First-principles data

Within r2SCAN, the 12 O atoms (those within 4 Å of the defect) at an O vacancy holding one H (charge -1; as H on metal; the missing O was bonded to 3 In and 1 Zn; nearest metals Zn at 1.7 Å, In at 1.9 Å, In at 2.7 Å, Zn at 3.1 Å and In at 3.2 Å) in amorphous oxide with a metal composition of In:Ga:Zn = 5:1:6 (remark: not checked against measurements; a learned potential made the glass; metals trap two of the electrons, and in HSE06 such forms are almost never as stable as charge +1; without the cell's charged background, about 0.2 eV higher per unit of positive charge) is found to have an initial-state contribution to the mean oxygen 1s binding-energy shift from the same atoms in the absence of the defect of -0.09 eV.

In in place of one Si atom in the top plane of the Ni/Si-terminated NiSi(010) surface (axes b < a < c) was studied in BEEF-vdW on rescaled rev-vdW-DF2 geometries (remark: the same calculation in rev-vdW-DF2 missed its lab check on pure metals), where its E$_{subst}$ for In replacing Si, with μ(In) = E(InH$_{3}$, gas) − (3/2)E(H$_{2}$, gas) and μ(Si) = E(solid Si) per atom equals -2.35 eV and its ΔE$_{seg}$ (this site minus the equivalent site at 5.0 Å depth) equals -1.82 eV.

An O atom (neighbours Ga at 1.81 Å (which has 4 O), Zn at 1.88 Å (4 O), Zn at 2.05 Å (4 O); 2.63 Å from the defect) at an O vacancy (charge +2; the missing O was bonded to 2 In and 1 Ga; nearest metals In at 2.3 Å, Ga at 2.7 Å, In at 2.8 Å, Ga at 3.1 Å and Ga at 3.3 Å) in amorphous oxide with a metal composition of In:Ga:Zn = 1:4:1 (spectrum broadened by 1 eV, photon energies calibrated using the experimental ZnO peak) was studied in LAK with a full core hole on r²SCAN geometries (remark: not checked against measurements; a learned potential made the glass), where its cross section at the 1st of 4 maxima in the O K-edge NEXAFS spectrum equals 1.03 Mb, its σ$_{peak}$ (O K-edge, 2nd of 4 peaks) equals 0.80 Mb, its maximum cross-section of the 3rd of 4 peaks in the O K-edge absorption spectrum equals 0.42 Mb and its O K-edge absorption cross section at the 4th of 4 peaks equals 0.47 Mb.

Within r2SCAN, interstitial O at the Σ5 (310)[001] symmetric tilt grain boundary in diamond-cubic Si (most stable interstitial site, charge 0, one solute atom per 0.94 nm²) (remark: not checked against measurements) is found to have an E$_{seg}$ relative to an interstitial site in bulk Si (negative if bound) of -0.58 eV.